Computed values

formula	symmetry	system	method	remark	ΔHf [eV/atom]	expt.
CoNiGe₂	Pmn2₁	-	r2SCAN+rVV10	doubtful: it includes the strain energy of another functional's geometry	-0.21	-
Ba2SnTiO6	Amm2	-	LAK	doubtful: it includes the strain energy of another functional's geometry	-2.97	-
Pd₆GeSi₂	P6̄2m	-	MACE-MPA-0 (machine-learned potential)	-	-0.62	-
ZrVCu₆	Pmm2	-	PBE	-	0.01	-
NaTiV₂O₆	Cm	-	rev-vdW-DF2	doubtful: it includes the strain energy of another functional's geometry	-2.60	-
In₂AlN₃	C2/m	-	r²SCAN	-	-0.24	-
niobium(V) oxide	Pbam	-	r²SCAN	-	-2.86	Nb2O5 (phase not stated): formation enthalpy -1903.3 kJ/mol, or -2.8181 eV/atom
trinickel silicide	Pm3̄m	-	PW91	-	-0.46	formation enthalpy -35.5 kcal/mol (298 K)
Al2AsSb	P-4m2	-	PBE	-	-0.30	-
SnGe3Se4	Cmmm	-	PET-OMAD-S (machine-learned potential)	-	-0.28	-
NbPdSi2	Pmma	-	PBEsol	-	-0.52	-
CuGaBTe₄	I4̄	-	r2SCAN+D3(BJ)	doubtful: it includes the strain energy of another functional's geometry	-0.05	-
ZnTiWO₆	Cm	-	PBEsol	doubtful: it includes the strain energy of another functional's geometry	-2.27	-
TaNbMoC₃	Imm2	-	PET-OMat-S (machine-learned potential)	-	-0.35	-
TaNbN₂	Pmm2	-	PBE	-	-1.17	-
magnesium hafnate	R3c	-	PBEsol	-	-3.30	-
K₄PbTe₃	I4/mcm	-	PET-OMAD-S (machine-learned potential)	-	-0.77	-
calcium disilicide	I4₁/amd	-	LDA	-	-0.46	CaSi2 (R-3m): formation enthalpy -151.04 kJ/mol
HgZrH6	R-3m	-	PBE	doubtful: it includes the strain energy of another functional's geometry	0.06	-
HfZr4N5	R-3m	-	r²SCAN	doubtful: it includes the strain energy of another functional's geometry	-1.99	-
tetramanganese nitride	Pm3̄m	-	vdW-DF-C09	-	-0.36	formation enthalpy -30.3 kcal/mol (ε, 298.15 K, combustion calorimetry)
Cr₂Tl	I4/mmm	-	r²SCAN	-	0.79	-
WMoS4	-	sheet	PBEsol	doubtful: it includes the strain energy of another functional's geometry	-0.94	-
Ti2TaRu3	Cmmm	-	PET-OMAD-S (machine-learned potential)	-	-0.61	-
Sc₂In₂BN₅	R3m	-	revPBE	doubtful: it includes the strain energy of another functional's geometry	-0.27	-
Zn₅S₃Se₂	R3m	-	PBEsol	-	-0.74	-
lithium bismuthate	R3̄	-	PBEsol	doubtful: it includes the strain energy of another functional's geometry	-1.25	-
WTi₃Se₂Te₆	P3m1	-	revPBE	doubtful: it includes the strain energy of another functional's geometry	-0.50	-
Cr₂AlTaSe₆	R3	-	rSCAN	doubtful: it includes the strain energy of another functional's geometry	-0.76	-
AlBNSb	P6̄m2	-	PBE+D3(BJ)	-	0.37	-
GeSi₁₁	Cm	-	PBEsol	-	0.02	-
In2GaAs3	P63mc	-	LDA	-	-0.21	-